## 2H-silicon carbide, point defect V(C)^×, 48-site supercell, μ_Si at the Si-rich limit
r2SCAN results
E_form: 4.8 eV

## trigonal Ge2SbGaTe5 (P3m1), point defect V(Ge)^× (site 2 of 2), 36 atoms per supercell, pure elements as reference
optB88-vdW results
remark: doubtful: it includes the strain energy of another functional's geometry
E_form: 0.3 eV

## Cd2PI (P3m1)
HSE06@PBE results
computed Eg (direct): 0.854 eV

## rhombohedral CdPbS2 (R-3m)
PBEsol results
lattice parameter a: 3.999 angstrom
lattice parameter c: 19.53 angstrom
calculated density: 7.067 g cm⁻³
mean nearest-neighbour (NN) spacing: 2.779 angstrom
shortest interatomic distance: 2.729 angstrom

## rhombohedral NbHf3C4 (R-3m), point defect S(C) (next to 6 Hf), site fraction 1/16
r2SCAN results
lattice parameter a: 3.278 angstrom
lattice parameter c: 32.07 angstrom
mean dopant-site bond length (CN = 6): 2.467 angstrom
change in average atomic volume: 2.363 %

## tetragonal sodium thioarsenate(001) (P-421c), film 14.4 angstroms in thickness
rev-vdW-DF2 results
valence band maximum below the vacuum level: 6.1 eV

## monoclinic Y2SbNbO8 (C2)
PBEsol results
atomic volume: 12 Å^3/atom

## InGaPAs (I212121), Si substituting for As, 1 in 8
PBE results
lattice parameter a: 5.836 angstrom
lattice constant b: 5.829 angstrom
lattice parameter c: 11.69 angstrom
mean dopant-site bond length (CN = 4): 2.510 angstrom
change in average atomic volume: -0.245 %

## monoclinic Ge5S2Te3 (Cm), point defect V(Te)^× (site 1 of 3), 30 atoms per supercell, pure elements as reference
LDA results
remark: doubtful: it includes the strain energy of another functional's geometry
E_form: 2.5 eV

## orthorhombic AlGa2As2Sb(010) (Imm2), film 4.1 angstroms in thickness
PBEsol results
EA: 3.9 eV

## orthorhombic Al2InP2As(100) (Imm2), film 8.0 angstroms in thickness
PBE results
EA: 4.2 eV

## monoclinic Al4Ga2InScP8 (Pm)
LDA results
remark: doubtful: it includes the strain energy of another functional's geometry
InGaAl2P4–ScGaAl2P4 mixing energy (Pm endmembers as reference): -0.171 meV atom⁻¹

## corundum-type In2O3 (R-3c), (0001) surface, 9.7 Å film
revPBE+D3(BJ) results
EA: 4.9 eV
experiment: In2O3 (Ia-3): electron affinity = 4.5 eV

## monoclinic WNbTe4 (Cm), two-dimensional structure, 4 monolayers
PBE+D3(BJ) results
work function: 4.9 eV

## rhombohedral Al2Ga2InSb5(11-20) (R3m), film 4.5 angstroms in thickness
LDA results
valence band maximum below the vacuum level: 5.1 eV

## trigonal PtSnTiSe6 (P3m1), point defect As(Se) (site 1 of 6), site fraction 1/24
r2SCAN+rVV10 results
density of electronic states g(E) within roughly 0.4 eV on either side of the Fermi level: 0.313 states/eV per atom

## LuScSiGeO7 (P1)
MACE-MPA-0 (machine-learned potential) results
aggregate shear-wave velocity VS: 3.411 km s⁻¹
elastic Debye temperature θD: 486.9 K

## orthorhombic SnWO4 (Cmmm)
PBEsol results
density of electronic states g(E) within roughly 0.2 eV on either side of the Fermi level: 0.423 states/eV per atom

## tetragonal Ni2BaPAs (I4mm)
PBEsol results
lowest optical-branch frequency at the BZ center (negative for an imaginary mode): 72.84 cm^-1

## CaPbS2 (R-3m), (11-20) surface, 4.1 Å film
PBE results
EA: 2.3 eV

## tetragonal AlFeMo(100) (I4mm), film 4.2 angstroms in thickness
PBEsol results
remark: doubtful
work function: 4.1 eV

## rhombohedral PbSiGe2 (R3m)
LDA results
density of electronic states g(E) within roughly 0.4 eV on either side of the Fermi level: 0.113 states/eV per atom

## AuCuSn2 (Imm2), (010) surface, 16.0 Å film
PBE results
surface energy σ: 0.9 J/m^2

## tetragonal CuPtZr2(110) (P4/mmm), film 9.4 angstroms in thickness
PET-OMAD-S (machine-learned potential) results
surface energy σ: 1.5 J/m^2

## orthorhombic Pb3SSe2(100) (Immm), film 4.3 angstroms in thickness
PBEsol results
EA: 3.2 eV

## Mg4AlIn3 (R-3m)
PET-MAD-S 1.6 (machine-learned potential) results
atomic volume: 22 Å^3/atom

## vacancy-ordered double perovskite rubidium hexabromostannate(111) (Fm-3m), film 6.4 angstroms in thickness
LDA results
EA: 5.0 eV

## hexagonal SnInSr (P63/mmc), point defect V(Sr)^× (next to 6 Sn), 36 atoms per supercell, pure elements as reference
PBEsol results
E_form: 2.7 eV

## NiCuAl3 (P3m1), (11-20) surface, 8.1 Å film
SevenNet-l3i5 (machine-learned potential) results
surface energy σ: 1.3 J/m^2

## orthorhombic AlPtCoTi (Pmmm), point defect Ni(Pt), doped with 25% nickel
PBEsol results
density of electronic states g(E) within roughly 0.4 eV on either side of the Fermi level: 0.875 states/eV per atom
electron spin polarization in an energy window around EF: 6.60 %
total spin moment per cell: 2.904 Bohr magnetons
largest on-site spin moment: 0.648 Bohr magnetons

## cubic InTi3N4 (Pm-3m), point defect V(N)^× (next to 6 Ti), 32 atoms per supercell, pure elements as reference
PBEsol results
E_form: 2.1 eV

## cubic Mg4Te3Se (P-43m)
PBE results
formation energy: -1.0 eV per atom